Computed values

GGA-PBEsol gives the Ru2Ir2CuAl3 (10-10) surface [#166] (4.9 Å film) a density of states N(E) averaged over approximately E_F ± 0.2 eV of 1.286 states/eV per atom.
GGA-PBEsol gives ScNiAl [#189] (remark: doubtful) a density of states N(E) averaged over approximately E_F ± 0.2 eV of 0.744 states/eV per atom.